First-principles data

[r²SCAN+SOC] TlBr2 (space group Pnna): r2SCAN gap with SOC = 1.73 eV
[r²SCAN+SOC] Sn3S2Cl2 (space group C2/m): r2SCAN gap with SOC = 1.02 eV